DFT results

AlLaO6P2 (R-3m, No. 166), external pressure of 15 GPa | PBEsol | electron effective mass m*: 0.81 m_0
C4F2O2Tl (P-1, No. 2), +1.5% uniaxial strain parallel to [010] | PBEsol | electron effective mass m*: 1.51 m_0
BiO6Sc3 (R-3, No. 148) | TASK | electron effective mass m*: 1.58 m_0
Al5As4InP2 (P3m1, No. 156), -1.5% (0001) biaxial strain, out-of-plane dimension fixed | PBEsol+SOC | electron effective mass m*: 0.33 m_0
NaMgSb (P4/nmm), -1% uniaxial strain along [110] | PBEsol | electron effective mass m*: 0.39 m_0
MgO3Pt (P6322, No. 182) | TASK (remark: doubtful) | electron effective mass m*: 1.49 m_0
C14H8N2Se3 (Pca21, No. 29) | r2SCAN+D4 | electron effective mass m*: 2.95 m_0
Cs4CdBi2Cl12 (R-3m) | rSCAN | electron effective mass m*: 0.58 m_0
CaIrO3-type GeMgO3, +0.5% (001) biaxial strain | LDA | electron effective mass m*: 0.29 m_0
C14H16N2Se6 (P-1), at 4 GPa | MVS | electron effective mass m*: 1.39 m_0
Tl2LiAlH6 (Fm-3m) | r2SCAN | electron effective mass m*: 0.28 m_0
C4H10N4Se2 (P-1, No. 2), external pressure of 4 GPa | r2SCAN+D3(BJ) (remark: doubtful: the cell isn't fully relaxed) | electron effective mass m*: 1.83 m_0